* elementary step SiH$_{2}$N(C(CH$_{3}$)(NCH$_{3}$))(CH$_{3}$)* → SiHN(C(CH$_{3}$)(NCH$_{3}$))(CH$_{3}$)* + H* on CsCl-structured RuSi(110) with mixed Ru/Si termination: r²SCAN+rVV10//rev-vdW-DF2 (remark: the same calculation in rev-vdW-DF2 missed its lab check) activation barrier from the adsorbed reactant 0.53 eV
* one Au atom adsorbed on 6% biaxially tensile-strained free-standing pristine monolayer 1H-WSe$_{2}$, landing site, 81 atoms in the sheet supercell: HSE06+rVV10 on r²SCAN+rVV10 geometries highest filled level relative to the vacuum (on the atom's side) -5.09 eV, lowest empty level relative to the vacuum (on the atom's side) -4.51 eV
* bare Ru(0001), methoxo(methyl)bis(methylcyclopentadienyl)hafnium adsorbed on a full inhibitor layer of butanethiol (bound by BuSH → C4H9S* + ½ H2; 5.7 per nm²), 1.57 nm² cell: rev-vdW-DF2//r²SCAN+rVV10 (remark: not checked against measurements) molecular adsorption energy (negative if bound) -0.53 eV
* 4H-SiC [P63mc], interstitial Ta, 4H polytype, charge +3, atom: Si with 3 C at 1.76 to 1.92 Å, 1 Ta at 2.27 Å and 1 Si at 2.62 Å, 2.3 Å from the defect: HSE06 ΔSCF on r²SCAN geometries (remark: such values missed their lab check; the frozen core may make Si's shifts 10 to 20% too large) core-level Si 2p binding-energy shift (relative to the same site in the perfect crystal) 0.97 eV, core-level Si 2p binding-energy shift (relative to the mean over Si's sites in the perfect crystal) 0.98 eV
* surface reaction SiHCl$_{3}$_ads → SiCl$_{3}$_ads + H_ads on single-crystal Ni(111): rev-vdW-DF2 (remark: not checked against measurements) reaction energy (each species adsorbed separately) -1.49 eV
* cubic TaC [Fm-3m, No. 225], Ti randomly substituted for Ta, 12.0 defects per 100 lattice sites, i.e. 24% of the Ta sublattice: r²SCAN on PBEsol geometries density of states at the Fermi level 0.28 states/(eV atom)
* amorphous In-Ga-Zn oxide (In:Ga:Zn = 4:1:1), Ga atom (bonded to 5 O; 3.44 Å from the defect) at interstitial H (charge +1; as a hydroxyl; nearest metals In at 2.7 Å, In at 2.8 Å, In at 2.9 Å, In at 3.0 Å and In at 3.1 Å): LAK on r²SCAN geometries (remark: such values missed their lab check; a learned potential made the glass; includes a lasting rearrangement of the glass) quadrupole coupling C_Q of ⁷¹Ga 15.4 MHz
* tetragonal AlTiN$_{2}$ [I4$_{1}$/amd, No. 141], F hopping between interstitial positions, stable configuration: substitutional F on the N sublattice plus the ejected N atom: DFT (r2SCAN) (remark: not checked against measurements; reaching this path from the most stable site may cost more) migration barrier for diffusion in three dimensions (without zero-point energy) 0.92 eV, migration barrier for diffusion in three dimensions (with zero-point energy) 0.93 eV
* gaseous MnH2, name: manganese dihydride: ωB97M-V//ωB97X-D3(BJ) (remark: not checked against measurements) vertical ionization energy 9.83 eV, vertical electron affinity 0.53 eV, adiabatic electron affinity 0.54 eV, anion vertical detachment energy 0.53 eV
* monoclinic B$_{4}$C [Cm, No. 8], F$_\text{C}$ defect, site 2a, first coordination shell 4 × B, average site–B distance 1.56 Å: r²SCAN with HSE06 band edges zero phonon line (electron capture at charge +1) 1.95 eV, relaxation energy (electron capture at charge +1) 1.31 eV, mean phonon energy (electron capture at charge +1) 39 meV, lower bound on the Huang Rhys factor (electron capture at charge +1) 33.2, classical barrier to nonradiative capture (electron capture at charge +1) 0.08 eV
* cleavage of the MnI(CO)$_{2}$–CO bond in gas-phase MnI(CO)$_{3}$: B2GP-PLYP-D3(BJ)//ωB97X-D3(BJ) (remark: not checked against measurements; a ground state's spin is unsure; spin-contaminated) bond dissociation energy at 0 K 1.73 eV
* Si, nearest-neighbor Al$_\text{Si}$–Fe$_\text{i}$ pair, charge +1, spin 2, about Cs symmetry, nucleus: Si with 4 Si at 2.34 to 2.41 Å and 1 Fe at 2.47 Å, 2.47 Å from the atom with the most spin, mean of 2 alike: PBEsol on HSE06 geometries net spin on the atom (in its Voronoi cell) 0.067 electrons
* SiF* on W(110), supercell area of 1.14 nm²: r²SCAN+rVV10//rev-vdW-DF2 mean formation energy per adsorbate (12.3 per nm², against HF(g), SiH4(g) and H2(g)) -2.51 eV
* Ru adatom on a free-standing 1H-MoTe$_{2}$ monolayer with a V_Te2 column vacancy (top and bottom Te of the same column missing): rev-vdW-DF2 on r²SCAN+rVV10 geometries (remark: the same calculation in r2SCAN+rVV10 missed its lab check) binding energy (at its deepest site, against the free atom, positive if bound) 5.94 eV, energy relative to the free atom (at the transition state for passing through) -5.37 eV, energy relative to an adatom on the pristine sheet (at its deepest site) -2.93 eV, energy relative to an adatom on the pristine sheet (at the transition state for passing through) -2.36 eV
* orthorhombic AlScGe [Cmcm, No. 63], after r2SCAN structural relaxation, unit cell with a < c < b: LAK ballistic conductance per area (across the (111) plane) 0.420 ×10¹⁵ S/m²
* 4.5×10²⁰ cm⁻³ Sb-doped SiC (polytype 3C, F-43m, Si-site dopant fraction 0.926%), periodic dopants in charge state q = 0, undoped lattice parameters from r2SCAN, w/o SOC: DFT (r2SCAN) (remark: the same calculation in HSE06 missed its lab check) optical effective mass (undoped host with as many electrons in rigid bands) 0.327 m_e, unscreened plasma energy (undoped host with as many electrons in rigid bands) 1.38 eV